Compound & Symmetry & Method & Shear modulus of elasticity [GPa] & Young's modulus [GPa] & Poisson's ratio & Volumetric mass density [g/cm³] & Hydrostatic bulk modulus [GPa] & Universal elastic anisotropy index & measured \\
\hline
Y3Rh9Sn3Si2 & P-62m & r²SCAN & 77.9 & 202 & 0.30 & 9.28 & 167 & 0.04 & - \\
KIn$_{3}$Cr$_{2}$O$_{8}$(OH)$_{6}$ & R-3m & r²SCAN & 27.7 & 68.2 & 0.23 & 3.82 & 39.9 & 0.49 & - \\
C$_{11}$H$_{10}$CdN$_{2}$O$_{5}$ & P-1 & r2SCAN+rVV10 & 7.7 & 20.4 & 0.32 & 2.14 & 14.9 & 5.4 & - \\
MnPa$_{4}$O$_{10}$ & I4/m & r²SCAN & 76.8 & 204 & 0.33 & 9.71 & 196 & 1.2 & - \\
Cr$_{3}$Se$_{2}$S$_{2}$ & C2/m & r²SCAN & 37.6 & 96.6 & 0.28 & 4.75 & 73.2 & 0.42 & - \\
HfNi$_{5}$Sb & P4/mmm & r²SCAN & 48.0 & 131 & 0.36 & 10 & 161 & 0.88 & - \\
Ba$_{2}$Mn$_{3}$(SeO$_{3}$)$_{6}$ & P2$_{1}$/c & r2SCAN+U & 25.9 & 65.9 & 0.27 & 4.50 & 42.7 & 0.91 & - \\
NiTiS$_{2}$ & Pnma & r²SCAN & 66.8 & 166 & 0.24 & 4.64 & 108 & 0.05 & - \\
PtCuIn & P4/nmm & r²SCAN & 23.6 & 66.9 & 0.42 & 12.4 & 139 & 1.0 & - \\
NbMoB2 & Amm2 & r²SCAN & 202 & 494 & 0.22 & 8.07 & 297 & 0.10 & - \\
Ni$_{5}$SnS$_{2}$ & I4/mmm & r2SCAN+rVV10 & 37.1 & 93.2 & 0.26 & 6.93 & 54.9 & 2.2 & - \\
Y2ScIrGa3Ge2 & Amm2 & r²SCAN & 67.3 & 166 & 0.23 & 7.53 & 102 & 0.34 & - \\
Ti$_{3}$NiRh$_{2}$GaAl$_{2}$ & Amm2 & r²SCAN & 82.4 & 213 & 0.29 & 6.74 & 170 & 0.07 & - \\
BaCu2Al5 & Immm & r²SCAN & 60.2 & 143 & 0.19 & 4.43 & 75.1 & 0.09 & - \\
monoclinic barium hexahydroxocuprate(II) & P2$_1$/c & r²SCAN & 25.0 & 64.6 & 0.29 & 4.50 & 50.6 & 0.50 & - \\
Ca$_{2}$ZnAs$_{2}$ & Cmc2$_{1}$ & r²SCAN & 33.4 & 82.5 & 0.24 & 4.14 & 50.4 & 0.50 & - \\
trigonal Li$_{2}$ZrF$_{6}$ & - & r²SCAN & 41.5 & 103 & 0.24 & 3.69 & 65.5 & 0.43 & - \\
SrNiRhAs$_{2}$ & P4/nmm & r²SCAN & 50.8 & 132 & 0.30 & 7.49 & 111 & 0.27 & - \\
SrPtRhO$_{6}$ & P312 & r²SCAN & 40.9 & 108 & 0.32 & 6.37 & 94.1 & 0.76 & - \\
Y$_{2}$ScHfAs$_{4}$ & P2/m & r²SCAN & 65.9 & 161 & 0.22 & 6.57 & 96.7 & 0.54 & - \\
Mn$_{2}$VGa & Fm-3m & r²SCAN & 67.1 & 165 & 0.23 & 6.91 & 103 & 2.1 & - \\
Ti$_{4}$CN$_{3}$ & P2/c & r²SCAN & 206 & 499 & 0.21 & 5.29 & 286 & 0.02 & - \\
Sc5CBi2Sb & P4/mmm & r²SCAN & 43.1 & 109 & 0.26 & 6.28 & 75.6 & 1.0 & - \\
VCrAlC & P-6m2 & r²SCAN & 138 & 325 & 0.18 & 5.08 & 169 & 0.02 & VCrAlC (MAX 211, P63/mmc): bulk modulus = 219 GPa (anvil cell compression) \\
CuGa$_{2}$AsSe$_{2}$ & Cmc2$_{1}$ & r²SCAN & 32.1 & 82.4 & 0.28 & 5.36 & 63.7 & 0.28 & - \\
Ti$_{5}$RhZn$_{4}$ & P4/mmm & r²SCAN & 41.3 & 112 & 0.36 & 6.63 & 132 & 6.4 & - \\
Sr$_{5}$Si$_{3}$ & I4/mcm & r²SCAN & 23.8 & 57.9 & 0.22 & 3.35 & 33.8 & 0.27 & - \\
Sr6Ti3MoO14 & Pmm2 & r2SCAN+U & 89.6 & 225 & 0.26 & 5.21 & 154 & 0.10 & - \\
YGe & Cmcm & r²SCAN & 57.2 & 139 & 0.22 & 5.87 & 82.0 & 0.30 & - \\
Hf$_{3}$ZrC$_{2}$Sb$_{2}$ & P3m1 & r²SCAN & 61.8 & 163 & 0.32 & 10.6 & 150 & 1.9 & - \\
CsUO3Cl & P21/m & r²SCAN & 14.5 & 36.6 & 0.26 & 5.43 & 21.9 & 2.0 & - \\
C$_{7}$H$_{4}$OCl$_{2}$ & P2$_{1}$ & r2SCAN+rVV10 & 4.3 & 11.6 & 0.35 & 1.72 & 12.0 & 7.3 & - \\